| crystal | space group | theory | result |
|---|---|---|---|
| AgIn₂Sn | P4/mmm | r2SCAN | per-atom electron population of the occupied Sn(5s) states 1.6; normalized first moment of the occupied Sn 5s projected density of states about E_F -6.40 eV; per-atom electron population of the occupied Sn(5p) states 2.2; normalized first moment of the occupied Sn 5p projected density of states about E_F -3.31 eV |
| CsKSe | Pnma | r2SCAN+rVV10 | per-atom electron population of the occupied Cs(5p) states 5.9; centroid of the occupied Cs 5p PDOS (E_VBM = 0) -8.36 eV; per-atom electron population of the occupied K(3p) states 6.0; centroid of the occupied K 3p PDOS (E_VBM = 0) -13.40 eV; per-atom electron population of the occupied Se(4p) states 5.4; centroid of the occupied Se 4p PDOS (E_VBM = 0) -0.33 eV |
| Sr₂NiCu₃Si₂ | P3m1 | r2SCAN | per-atom electron population of the occupied Ni(3d) states 9.0; normalized first moment of the occupied Ni 3d projected density of states about E_F -1.89 eV; per-atom electron population of the occupied Cu(3d) states 9.8; normalized first moment of the occupied Cu 3d projected density of states about E_F -3.68 eV; per-atom electron population of the occupied Si(3p) states 3.8; normalized first moment of the occupied Si 3p projected density of states about E_F -3.30 eV |
| C12H16N4NiO4S | C2/c | r2SCAN+rVV10 | per-atom electron population of the occupied N(2p) states 4.1; centroid of the occupied N 2p PDOS (E_VBM = 0) -6.06 eV; per-atom electron population of the occupied H(1s) states 0.6; centroid of the occupied H 1s PDOS (E_VBM = 0) -6.80 eV; per-atom electron population of the occupied Ni(3d) states 8.3; centroid of the occupied Ni 3d PDOS (E_VBM = 0) -1.49 eV |